Computed values

## intermetallic Al3Hf [I4/mmm], freestanding 2.88-nm-thick (001)-oriented thin film, D0₂₂ structure, 13 atomic layers, Al-terminated on both faces, 300 K, current along [110]
r²SCAN results
remark: not checked against measurements
ballistic conductance per unit width for a Fermi level shift of -0.2 eV: 14.5 G₀/nm
ballistic conductance per unit width for a Fermi level shift of -0.1 eV: 14.2 G₀/nm
ballistic conductance per unit width for a Fermi level shift of +0.1 eV: 14.3 G₀/nm
ballistic conductance per unit width for a Fermi level shift of +0.2 eV: 14.6 G₀/nm

## amorphous phase of In-Ga-Zn-O with 1:1:4 cation stoichiometry, O atom (bonded to 1 In, 1 Ga and 2 Zn; 3.69 Å from the defect) at an O vacancy holding two H (charge 0; as two H on metals; the missing O was bonded to 2 In and 2 Zn; nearest metals In at 2.0 Å, Zn at 2.1 Å, Zn at 2.2 Å, In at 2.9 Å and Ga at 3.1 Å)
r²SCAN results
remark: not checked against measurements; a learned potential made the glass; with the core hole its sign may differ
initial-state O 1s binding energy relative to the average for oxygen in the defect-free film: 0.16 eV
initial-state contribution to the O 1s binding energy shift, referenced to the same atom with no defect present: 0.07 eV

## amorphous In-Ga-Zn oxide (In:Ga:Zn = 3:1:1), O atom (bonded to 3 In, 1 Ga and 1 Zn; to 1 In, 1 Ga and 1 Zn without the defect; 3.82 Å from the defect) at an O vacancy (charge +2; the missing O was bonded to 1 In, 1 Ga and 1 Zn; nearest metals In at 2.1 Å, Ga at 2.1 Å, Zn at 2.4 Å, In at 3.2 Å and Ga at 3.3 Å)
r²SCAN results
remark: not checked against measurements; a learned potential made the glass; without the cell's charged background, about 0.2 eV higher per unit of positive charge; with the core hole its sign may differ
initial-state O 1s binding energy relative to the average for oxygen in the defect-free film: -0.31 eV
initial-state contribution to the O 1s binding energy shift, referenced to the same atom with no defect present: -0.10 eV

## aqueous oxidation of the Si-Si bond of SiH(OH)-SiH2 in the ring SiH(OH)(SiH2)3 (a cluster model of amorphous silicon) by H2O2, stepwise oxidative pathway, 1 M etchant, 3 added explicit waters
LC-ωPBE-D3(BJ)/SMD//B3LYP-D4 results
remark: this method missed its lab check; the change with temperature is unreliable
decadic logarithm of the Eyring–Polanyi rate per bond in s⁻¹ at 80 °C with etchant at 1 mol dm⁻³: -2.8

## gas-phase reaction Mo(CO)5(PH3) → Mo(CO)4(PH3) + CO
a collision-limit estimate on ωB97M(2)//PBE0-D3(BJ) results
remark: not checked against measurements
log10 of an upper bound on the high-pressure rate constant in s⁻¹ at 200 °C: -0.4
log10 of an upper bound on the high-pressure rate constant in s⁻¹ at 300 °C: 2.8
log10 of an upper bound on the high-pressure rate constant in s⁻¹ at 400 °C: 5.1

## *CH3CH2CCHCCHCH → *CH3CHCCHCCHCH + *H on the Co/Si-terminated CoSi2(110) facet
RPBE//rev-vdW-DF2 results
transition-state energy relative to the adsorbed reactant: 0.58 eV

## unpassivated Ti(0001) surface, reaction SiH2Cl2 → SiH2Cl* + Cl* (dissociative adsorption), A = 1.19 nm² per surface cell
r2SCAN+rVV10 results
remark: this method missed its lab check on barriers; no saddle was found; r2SCAN+rVV10's magnetism here may be an artefact
energy barrier measured from the start of the path: 0.00 eV

## (101)-oriented alpha-cristobalite SiO2 with a silanol number of 4.9 OH/nm2 (all single silanols), reaction O-SiHMe(OEt)* + H2O → O-SiHMe(OH)* + EtOH (co-reactant's ligand exchange; following O-H* + SiHMe(OEt)2 → O-SiHMe(OEt)* + EtOH; the grafted Si is bonded to one O of the surface), in-plane supercell area of 1.63 nm²
transition-state theory on HSE06-D3(BJ)//r2SCAN+rVV10 results
remark: r2SCAN+rVV10 missed its lab check on barriers; a higher saddle may lie on the way
base-10 logarithm of the forward reaction rate (s⁻¹ per vacant site) for the gaseous reactant at 1 Torr and 100 °C: -6.5
base-10 logarithm of the forward reaction rate (s⁻¹ per vacant site) for the gaseous reactant at 1 Torr and 200 °C: -5.1
base-10 logarithm of the forward reaction rate (s⁻¹ per vacant site) for the gaseous reactant at 1 Torr and 300 °C: -4.2
base-10 logarithm of the forward reaction rate (s⁻¹ per vacant site) for the gaseous reactant at 1 Torr and 400 °C: -3.5
base-10 log of the elementary-step rate constant, in s⁻¹, from the adsorbed initial state at 100 °C: -4.7
base-10 log of the elementary-step rate constant, in s⁻¹, from the adsorbed initial state at 200 °C: -1.3

## free-standing wz-ZnO(0001) (bulk space group P6_3mc, thickness of 10 cation layers), 2×2 surface cell, 1 O²⁻ per 36 Å² added at the polarization's positive end, the same number removed at its negative end
r2SCAN+rVV10 results
remark: not checked against measurements; the relaxation didn't fully converge
effective coordination number CN_eff for cation plane 7, starting from the surface with positive polarization charge: 4.0
effective coordination number CN_eff for cation plane 8, starting from the surface with positive polarization charge: 4.0
effective coordination number CN_eff for cation plane 9, starting from the surface with positive polarization charge: 4.0
effective coordination number CN_eff for cation plane 10, starting from the surface with positive polarization charge: 3.2

## protolysis reaction Co(CH2CHCH2)(CO)3(g) + (CH3)3CNH2(g) → Co((CH3)3CNH)(CO)3(g) + CH3CHCH2(g)
transition-state theory with Eckart tunneling on PW6B95-D3(BJ)//ωB97X-D3(BJ) results
remark: the same calculation in ωB97M-V missed its lab check on rates; needs a change of spin, so may be far slower
log10 of the high-pressure-limit rate constant (cm³ molecule⁻¹ s⁻¹) for the triplet pathway at 100 °C: -31.1
log10 of the high-pressure-limit rate constant (cm³ molecule⁻¹ s⁻¹) for the triplet pathway at 200 °C: -27.6
log10 of the high-pressure-limit rate constant (cm³ molecule⁻¹ s⁻¹) for the triplet pathway at 300 °C: -25.3
log10 of the high-pressure-limit rate constant (cm³ molecule⁻¹ s⁻¹) for the triplet pathway at 400 °C: -23.5

## MgZnSe2 (magnesium zinc selenide) [P-4m2], B at the Mg position, chemically ordered alloy
HSE06 results
nearest-neighbour distance dNN of B (neighbour: Se), charge +1: 2.12 Å
B displacement from the ideal lattice site, charge state +1: 0.01 Å

## dissociation of adsorbed Ti(CH3)Cl3 into adsorbed TiCl3 and CH3 on the Si-terminated (111) surface of C54 TiSi2 carrying 17.6 H atoms per nm², in-plane cell area 1.36 nm²
RPBE//rev-vdW-DF2 results
remark: the surface itself rearranges; the layer rearranges into a higher form than its reference, and a lower one may exist; it may split as it lands; the layer has a lower arrangement that the search missed; the barrier may be far too high, as the path may not begin at the reactant's lowest pose; the search may have missed a lower arrangement of the layer; may include a further rebuilding of the surface; only an estimate, as no saddle converged; the reactant is unbound in this method, so this means little
transition-state energy relative to the adsorbed reactant: 0.56 eV

## gas-phase reaction Pt(CH3)2(cod) + PH3 → PtH(CH3)2(PH2)(cod), cod: 1,5-cyclooctadiene
transition-state theory with Eckart tunneling on ωB97M-V//ωB97X-D3(BJ) results
remark: this method missed its lab check on rates; may be far slower at low pressure
log10(k∞/cm³ molecule⁻¹ s⁻¹) at 100 °C: -27.6
log10(k∞/cm³ molecule⁻¹ s⁻¹) at 200 °C: -24.8
log10(k∞/cm³ molecule⁻¹ s⁻¹) at 300 °C: -23.0
log10(k∞/cm³ molecule⁻¹ s⁻¹) at 400 °C: -21.6

## gaseous Ru(MeCp)H, name: hydrido(methylcyclopentadienyl)ruthenium
G0W0@ωB97X-D3(BJ)//ωB97X-D3(BJ) results
remark: not checked against measurements
ionization energy of occupied level 1, counted from the highest, degenerate levels grouped: 7.3 eV
ionization energy of occupied level 2, counted from the highest, degenerate levels grouped: 7.6 eV
ionization energy of occupied level 3, counted from the highest, degenerate levels grouped: 7.9 eV
ionization energy of occupied level 4, counted from the highest, degenerate levels grouped: 9.1 eV
ionization energy of occupied level 5, counted from the highest, degenerate levels grouped: 9.9 eV
ionization energy of occupied level 6, counted from the highest, degenerate levels grouped: 10.4 eV

## AlH(CH3)2 adsorbed on the Al/Rh-terminated (110) surface of RhAl precovered with Al at 15.8 nm⁻², in-plane cell area 1.01 nm²
r2SCAN+rVV10//rev-vdW-DF2 results
remark: the same calculation in rev-vdW-DF2 missed its lab check on clean surfaces
energy of adsorption (negative = exothermic): -1.54 eV

## vanadium aluminum carbide [P63/mmc], migration of the Au interstitial
r²SCAN results
remark: not checked against measurements
barrier to migration parallel to the (001) plane: 0.31 eV
upper limit on the migration energy for diffusion in all three dimensions: 8.52 eV
highest saddle-point energy along the Au diffusion path relative to bulk Au: 3.38 eV

## H-precovered InN(000-1), reaction AlCH3(g) + H* → AlH(CH3)* (insertion in a surface bond) at a surface N atom, three-quarters of the surface atoms H-terminated, A = 1.30 nm² per cell
r2SCAN+rVV10 results
remark: not checked against measurements
energy of adsorption before reaction, with negative values for bound states: -2.81 eV
overall reaction energy, from the separated reactants to the product: -2.95 eV

## amorphous In-Ga oxide (In:Ga = 2:1), In atom (with a share of the trapped electrons; neighbours O at 2.16, 2.18, 2.25, 2.39 and 2.46 Å; nearest metal In at 2.81 Å; 3.01 Å from the defect) at interstitial H (charge -1; as a hydroxyl; nearest metals Ga at 2.4 Å, In at 2.5 Å, In at 2.6 Å, In at 2.6 Å and In at 2.9 Å)
HSE06 on r2SCAN geometries results
remark: such values missed their lab check, which had only other elements; a learned potential made the glass; it may ionize in a larger cell; metals trap two of the electrons, and in HSE06 such forms are almost never as stable as charge +1
nuclear quadrupole interaction constant C_Q(¹¹⁵In): -231 MHz
asymmetry parameter η of the electric field gradient tensor: 0.71

## 4H-SiC [P63mc], Re on Si's site, 4H polytype, charge +2, spin 1/2, on the quasi-cubic site of Si, about C1 symmetry, nucleus: C with 3 Si at 1.92 to 1.94 Å and 1 Re at 1.94 Å, 1.94 Å from the atom with the most spin
HSE06 results
isotropic ¹³C hyperfine coupling constant: -14.0 MHz
axial component b of the carbon-13 hyperfine tensor (A∥ = a + 2b): 3.70 MHz
atomic spin population (Voronoi partitioning): 0.026 electrons
s-projected spin magnetization within the atom's PAW sphere: -0.002 electrons
integrated p spin density inside the atomic PAW sphere: -0.001 electrons

## bond scission of adsorbed MoO(CH2CHCH2) that gives Mo(CH2CHCH2)* and O* on molybdenum (111)
RPBE//rev-vdW-DF2 results
transition-state energy relative to the adsorbed reactant: 0.50 eV

## molybdenum monocarbide [P-6m2], vacancy-mediated Si diffusion, replacing molybdenum, with a molybdenum-site vacancy as its partner
r²SCAN results
remark: not checked against measurements
binding energy of the solute–vacancy pair (positive values mean binding): 0.98 eV

## NbSi2 [P6222], C40 structure, in shear on (0001) along [-12-10], other stresses relaxed
r²SCAN results
shear stress based on instantaneous area at a shear strain γ of 1.4%: 2.04 GPa
shear stress based on instantaneous area at a shear strain γ of 3.5%: 5.07 GPa
shear stress based on instantaneous area at a shear strain γ of 7%: 9.98 GPa
shear stress based on instantaneous area at a shear strain γ of 10.5%: 14.6 GPa
shear stress based on instantaneous area at a shear strain γ of 14%: 18.6 GPa
shear stress based on instantaneous area at a shear strain γ of 17.5%: 21.5 GPa

## Ar segregant at the coincidence interface between Cu(111) and β-Si3N4(0001), 1 solute per 0.50 nm², 9:1 surface unit cell match, twist angle 0°, Si3N4 strain -0.3% and -0.3%
r²SCAN results
remark: not checked against measurements; an idealized interface, with no sites tried inside the Si3N4; the conductor would break within itself first; the fracture surfaces are metastable; includes a transfer of charge that parted faces wouldn't have
E_seg,FS (solute, bulk Cu substitutional site to Si3N4 fracture surface, negative if bound): -6.07 eV

## amorphous InZnO_x (In/Zn = 5/1), Zn atom (bonded to 4 O; 3.46 Å from the defect) at interstitial H (charge -1; as H on metal; nearest metals In at 1.8 Å, In at 1.9 Å, Zn at 2.2 Å, Zn at 3.5 Å and In at 3.5 Å)
r²SCAN results
remark: such values missed their lab check; a learned potential made the glass; usually not the lowest form at this charge
⁶⁷Zn quadrupole coupling constant (C_Q): -16.8 MHz
asymmetry parameter η of the electric field gradient tensor: 0.76